Calculated properties

Task: estimate the PBEsol ΔSCF on r2SCAN+rVV10 geometries result for a surface O atom (bonded to 2 Si; 2.4 Å below the surface's top heavy atom; one of 8 alike) of low-cristobalite SiO2(101) with surface Si–CH3 species at an areal density of 4.9 nm⁻² (remark: its lab check passed, but had no case like this).
Answer: core-level O 1s binding energy (from the vacuum level, calibrated to one measured line) 536.90 eV and core-level O 1s binding-energy shift (relative to the substrate's own line) 0.10 eV

Task: estimate the HSE06 ΔSCF on r2SCAN+rVV10 geometries result for surface-hydroxylated m-HfO2(-111) (2.3 OH_t and 2.3 OH_br per nm²) (remark: its lab check passed, but had no case like this).
Answer: core-level O 1s binding energy (interior line, about 5 Å deep, from the vacuum level, calibrated to one measured line) 535.20 eV

Task: estimate the PBEsol ΔSCF on r2SCAN+rVV10 geometries result for a surface O atom (bonded to H and 2 Al; donating an H bond to O; 2.5 Å below the adsorbate-free surface's top heavy atom) beside intact adsorbed SiHCl3 on amorphous Al2O3 surface at a coverage of 7.2 OH per nm² (coverage 0.90 per nm²) (remark: its lab check passed, but had no case like this; one small patch, and a learned potential made the glass; the surface is metastable, as it has a lower form; at best metastable, as a reacted form is lower; a bond of the surface opens).
Answer: core-level O 1s binding energy (from the vacuum level of the adsorbate-free surface, calibrated to one measured line) 537.83 eV and core-level O 1s binding-energy shift (relative to the substrate's own line) 1.79 eV